Simulation summary

crystal & space group & system & theory & calculated energy gap [eV] \\
\hline
Y$_{2}$SnC & P6$_{3}$/mmc, hexagonal & - & DFT-LDA & 0.00 \\
Sr$_{2}$PdAl(11-20) surface & R3m, rhombohedral & slab thickness = 4.4 Å & r2SCAN meta-GGA & 0.00 \\
MgBeSe2 & P3m1 & (11-20) surface, 11.6 Å film & PBE0@PBE & 4.59 \\
Hf$_{2}$Ti$_{2}$Se$_{7}$Te & Pm, monoclinic & freestanding sheet, 1 layer thick & rVV10 & 0.00 \\
ordered Ba$_{0.75}$Ca$_{0.25}$ & - & (110)-oriented slab, roughly 14 Å in thickness, outermost Ba sites occupied by La & HSE06 hybrid DFT & 0.00 \\
In$_{3}$Ga$_{2}$As$_{2}$Sb$_{3}$(11-20) surface & R3m, rhombohedral & slab thickness = 4.4 Å & HISS & 1.99 \\
Cs$_{2}$PbCl$_{6}$(10-10) surface & P-3m1, trigonal & slab thickness = 18.9 Å & DFT-LDA & 1.39 \\
Au$_{4}$Cu & I4/mmm, tetragonal & - & r2SCAN+D4 & 0.00 \\
Sc$_{3}$PdO(110) surface & Cmcm, orthorhombic & slab thickness = 12.7 Å & HSE06 hybrid DFT & 0.00 \\
Y$_{3}$Sc$_{2}$InN$_{6}$(010) surface & Cmmm, orthorhombic & slab thickness = 14.2 Å & GAM & 0.26 \\
Cd2Hg4Zn6Te5Se7 & C2 & - & HSE06 hybrid DFT & 1.09 \\
ScIn3GaN5 & Imm2 & - & HISS & 1.98 \\
AgAs$_{2}$ & P2$_{1}$/c, monoclinic & - & DFT (PBEsol) & 0.32 \\
Li$_{2}$PtBr$_{6}$ & P-31m, trigonal & - & HSE06+D3 & 2.89 \\
Al$_{4}$NP$_{2}$As & Pmm2, orthorhombic & - & HSE06 hybrid DFT & 1.54 \\
SrTeO4 & P2/c & (010) surface, 12.1 Å film & r2SCAN meta-GGA & 2.63 \\